Calculated properties

Formula	Space group	Method	Result
MgHgSn2P4	I-4	r²SCAN and r²SCAN+rVV10	high-frequency dielectric constant 10.5; ε_ionic 3.30; refractive index n 3.24; linear birefringence 0.001; normal-incidence reflectance below the band gap 0.279; αe 36.2 Å³ per formula unit
cubic perovskite RbMgF3	Pm-3m	HSE06	high-frequency dielectric constant 2.11; refractive index n 1.45; linear birefringence 0.000; normal-incidence reflectance below the band gap 0.034; αe 4.31 Å³ per formula unit